DFT results

Task: estimate the MACE-MPA-0 (machine-learned potential) result for Si<sub>2</sub>CO<sub>6</sub> in C2.
Answer: bulk elastic modulus 90 GPa

Q: What does PBE give for SrCaHfZrO6 in I-4?
A: The ρ<sub>calc</sub> is 6.002 g/cm^3, the average nearest-neighbour interatomic distance is 2.177 angstrom, the length of lattice vector a is 5.729 angstrom, the unit-cell edge length c is 8.318 angstrom, the Hf–neighbour distance averaged over the 6 closest atoms is 2.081 angstrom and the Zr–neighbour distance averaged over the 6 closest atoms is 2.101 angstrom.